BEEF-vdW on rev-vdW-DF2 geometries predicts that an ordered monolayer of the carboxylic acid C12H24O3 (R-COOH → RCOO* + H*, R = 11-hydroxyundecyl, H* on a surface anion) on bare rutile TiO2(110) (remark: not checked against measurements; sensitive to the slab's thickness; a small difference, which magnifies errors) has a ΔE per added molecule (2.61 → 3.49 molecules/nm², ΔE < 0 favorable) of -2.0 eV.